LiB3O5 (210)/hexagonal GaN (11-20) stack | r²SCAN+rVV10 with HSE06 band edges | valence band step from the substrate to the film -2.42 eV | conduction band step from the substrate to the film 2.80 eV
NdScO3 (101)/GaAs (100) stack, lattice match 2 | r²SCAN+rVV10 with HSE06 band edges (remark: 4f levels left out) | valence band step from the substrate to the film -3.16 eV | conduction band step from the substrate to the film 1.65 eV
Y2O3 (110)/Si (110) stack | r²SCAN+rVV10 with HSE06 band edges | valence band step from the substrate to the film -3.89 eV | conduction band step from the substrate to the film 0.676 eV; vs experimental value: the interface of Si with Y2O3: valence band offset = 1.6 eV (Si's edge is the higher, film, XPS), conduction band offset = 3.3 eV (Y2O3's edge is the higher, film, XPS)
PrAlO3 (11-20)/cubic CdS (110) stack | r²SCAN+rVV10 with HSE06 band edges (remark: 4f levels left out) | valence band step from the substrate to the film -1.75 eV | conduction band step from the substrate to the film 1.58 eV
BaMg2P2 (10-11)/BeAl2O4 (100) stack | r²SCAN+rVV10 with HSE06 band edges | valence band step from the substrate to the film 3.18 eV | conduction band step from the substrate to the film -3.46 eV
La2Si2O7 (011)/Si (100) stack, lattice match 2 | r²SCAN+rVV10 with HSE06 band edges | valence band step from the substrate to the film -3.73 eV | conduction band step from the substrate to the film 2.10 eV
cubic LaAlO3 (100)/Ag2ZnSnS4 (001) stack | r²SCAN+rVV10 with HSE06 band edges | valence band step from the substrate to the film -1.16 eV | conduction band step from the substrate to the film 2.38 eV
Fm-3m LiF(100) on P63/mmc MgMoN2(10-14), fit 2 | r²SCAN+rVV10 with HSE06 band edges | valence band step from the substrate to the film -6.69 eV | conduction band step from the substrate to the film 3.88 eV